* Sc$_2$CoSi$_2$ [C2/m], (010) slab, thickness t = 7.8 Å: MACE-MPA-0 (machine-learned potential) surface energy 1.90 J/m2
* ordered Ge$_{0.875}$Si$_{0.125}$ [P$\bar{4}$m2], neutral vacant Ge site (Vac$_{\mathrm{Ge}}$) (site 1 of 4), 32-atom supercell: DFT (r2SCAN) computed gap between filled and empty levels 0.000 eV
* Pd$_5$Au$_2$Cu [Pbam], neutral vacant Pd site (Vac$_{\mathrm{Pd}}$) (site 3 of 3), 32-atom supercell: DFT-PBEsol density of states within about 0.4 eV of the Fermi level 1.110 states/eV per atom
* Na2MgH4S2O8 [P-1], As substituting for O (site 4 of 4), 1 in 16: DFT (LDA) computed widest gap near the Fermi level 2.381 eV, computed gap between filled and empty levels 0.410 eV
* BaNiCu2 [R-3m], (11-20) surface, 6.2 Å film: DFT-PBEsol surface energy 1.07 J/m2
* Co$_5$Ge$_3$ [P6$_3$/mcm]: DFT (r2SCAN) density of states within about 0.4 eV of the Fermi level 0.652 states/eV per atom, spin polarisation near the Fermi level -50.11 %, largest spin moment on one atom 1.256 μB
* manganese ditelluride (MnTe$_2$) [P$\bar{3}$m1], Fe-on-Mn substitution (Fe$_{\mathrm{Mn}}$), 1-in-9 replacement: r²SCAN+rVV10 (remark: doubtful: it includes the strain energy of another functional's geometry) substitution energy 1.43 eV
* MgZr$_2$Au$_3$ [P4/mmm]: hybrid DFT (HSE06) (remark: doubtful: it includes the strain energy of another functional's geometry) formation energy -0.52 eV/atom
* NbRh2Al [P4/mmm], neutral Rh-on-Al antisite, 32-atom cell, from the pure elements: DFT (r2SCAN) formation energy 3.54 eV
* La$_2$AlSi [Pmc2$_1$], (010) slab, thickness t = 12.1 Å: r²SCAN+rVV10+SOC work function 3.39 eV
* SrCaAu$_2$Ga$_2$ [P$\bar{3}$m1], (11$\bar{2}$0) slab, thickness t = 4.6 Å: DFT-PBEsol surface energy 0.90 J/m2
* Hf$_2$Sn$_2$S$_7$Se [P3m1], neutral vacant Sn site (Vac$_{\mathrm{Sn}}$) (next to 3 S and 3 Se), 36-atom supercell: RS-DDH computed widest gap near the Fermi level 1.266 eV, computed gap between filled and empty levels 1.266 eV